HSE06 gives a complex of vanadium substituting for silicon and carbon on the silicon site in 4H-silicon carbide in P6₃mc, no. 186 (4H polytype, charge -1, spin 1, on the quasi-cubic site of Si and the quasi-cubic site of Si, about C1 symmetry, nucleus: C with 4 C at 1.61 to 1.68 Å, part of the defect, 3.06 Å from the atom with the most spin) an isotropic HFCC for ¹³C of 14.2 MHz, an anisotropic ¹³C HFC A_aniso (A∥ = A_iso + 2A_aniso) of 1.08 MHz, a Voronoi atomic spin population ρ of 0.015 electrons, a s contribution to the site's PAW-sphere spin magnetisation of 0.004 electrons and a Np↑ − Np↓ in the atom's PAW sphere of 0.009 electrons.
PBEsol on HSE06 geometries gives a complex of a tin substitutional and an oxygen substitutional in diamond (carbon) (charge +1, spin 1/2, about Cs symmetry, nucleus: C with 4 C at 1.53 to 1.55 Å, 2.35 Å from the atom with the most spin) an isotropic HFCC for ¹³C of 18.4 MHz, an anisotropic ¹³C HFC A_aniso (A∥ = A_iso + 2A_aniso) of 3.02 MHz and a Voronoi atomic spin population ρ of 0.024 electrons.